NbPdCu4 intermetallic (F-43m, #216)
functional: DFT-PBE
density ρ: 9.43 g/cm3
E_compound − E_competing phases: 26 meV/atom
cohesive energy of the solid: 4.22 eV atom⁻¹
DOS(E_F): 0.79 per eV per atom

Na4Zn4BiP3 (Amm2)
functional: r2SCAN+rVV10
total magnetic moment per atom: 0.00 μB per atom

cesium copper indium sulfide (Cs2Cu3InS4) (C222, #21)
functional: DFT (r2SCAN)
volume per atom: 23.3 A^3/atom

NaSrAu2Sb2 (P-3m1)
functional: r2SCAN+rVV10
calculated bandgap energy: 0.00 eV

barium indium tin phosphide (BaInSnP2) (P-3m1, #164), temperature: 300
functional: Boltzmann equation in PET-MAD, on a structure that the potential relaxed and DFT didn't
mean phonon thermal conductivity κ_ph at 300 K from the Peierls-Boltzmann equation with a learned interatomic potential: 5.53 W m⁻¹ K⁻¹
κ_ph at 300 K along the most thermally conductive direction, from the BTE using a machine learning potential (MLP): 6.92 W m⁻¹ K⁻¹
lattice thermal conductivity along the least conductive direction at 300 K (BTE, machine-learned potential): 2.76 W m⁻¹ K⁻¹
lattice thermal conductivity anisotropy ratio κ_max/κ_min at 300 K (BTE, machine-learned potential): 2.50
isotropic average of κ_l at 300 K in the absence of isotopic disorder (MLFF-based Boltzmann transport calculation): 5.79 W m⁻¹ K⁻¹
average phonon linewidth as a percentage of frequency at 300 K from a BTE calculation with a machine learning potential (MLP): 0.9 %

Zr3V2Si3C (P63/mcm, #193)
functional: DFT (r2SCAN)
volume per atom: 15.0 A^3/atom

(H3O)PbI3 (P63, #173)
functional: DFT (r2SCAN)
total magnetic moment per atom: 0.00 μB per atom

BaB2C4 (Ama2)
functional: DFT-PBEsol
mean linear thermal expansion coefficient at 300 K (full QHA, PBEsol): 3.9 ×10⁻⁶ K⁻¹
PBEsol thermal expansion mode cancellation ratio −α_neg/α_pos at 300 K: 0.0 %
PBEsol thermal pressure coefficient between 300 and 1000 K: 1.59 MPa/K

indium zirconium sulfide (InZrS2) (R3m, #160)
functional: DFT (r2SCAN)
formation energy from the elements: -1.30 eV atom⁻¹

lithium beryllium phosphide (LiBeP) (F-43m, #216)
functional: r2SCAN+rVV10
total magnetic moment per atom: 0.00 μB per atom

ZnGe2P2Se2 (Pm, #6)
functional: optB86b-vdW
volume per atom: 22.5 A^3/atom

Cs2I5Br (R3m, #160)
functional: r2SCAN+rVV10
formation energy from the elements: -0.98 eV atom⁻¹

BeTe (F-43m)
functional: r2SCAN+rVV10
density ρ: 5.03 g/cm3
E_compound − E_competing phases: -460 meV/atom
cohesive energy of the solid: 3.64 eV atom⁻¹
experiment: density = 5.09 g/cm³, cohesive energy = 661 kJ/mol (heats of formation)

CaTi4CN4 (R-3m)
functional: isotropic Eliashberg theory in PBEsol
isotropic Migdal–Eliashberg critical temperature: 3.1 K

rubidium sodium bromide (RbNaBr2) (R-3m, #166)
functional: DD-RSH-CAM with spin-orbit coupling
calculated bandgap energy: 7.23 eV

InGa3SeS3 (R3m, #160)
functional: r2SCAN+rVV10
formation energy from the elements: -0.70 eV atom⁻¹